Calculated properties

formula, space group, functional, plasma energy ħω_p [eV], Fermi velocity vF (rms) [×10⁵ m/s], product of electrical resistivity ρ and carrier mean free path λ [×10⁻¹⁶ Ω m²], lowest Drude plasma frequency [eV], maximum plasma energy ħω_p [eV], electrical resistivity times electron mean free path (ρ·λ) for transport along the best axis [×10⁻¹⁶ Ω m²]
tetragonal PdGaAl4, I4_1/amd, DFT-r2SCAN, 5.57, 10.0, 17.1, 5.34, 6.01, 15.4